DFT results

Formula & Symmetry & System & Functional & Result \\
\hline
2H-AlN & - & Ca_Al-Ge_Al, charge +1, spin 1/2, about C1 symmetry & DD-PBE0 on HSE06 geometries & total net spin on aluminum atoms 0.00 electrons; total net spin on calcium atoms 0.05 electrons; total net spin on germanium atoms 0.00 electrons; total net spin on nitrogen atoms 0.95 electrons \\
alpha-Al2O3 & R-3c & Ga_Al-v_O, charge -1, spin 1/2, about C1 symmetry & HSE06 hybrid DFT & total net spin on aluminum atoms 0.39 electrons; total net spin on gallium atoms 0.29 electrons; total net spin on oxygen atoms 0.31 electrons \\